low-density a-InGaZnO<sub>4</sub> (ρ = 5.24 g/cm³), O atom (of a hydroxyl; neighbours In at 2.14 Å (which has 5 O), In at 2.16 Å (5 O), Zn at 2.26 Å (5 O); H at 0.984 Å; 0.98 Å from the defect) at interstitial H (charge +1; as a hydroxyl; nearest metals In at 2.6 Å, Zn at 2.6 Å, Ga at 2.7 Å, In at 2.8 Å and Zn at 2.8 Å)
functional: DFT-r2SCAN
remark: such values missed their lab check; a learned potential made the glass
¹⁷O NMR quadrupolar coupling parameter C_Q: -5.02 MHz
quadrupole asymmetry parameter η: 0.78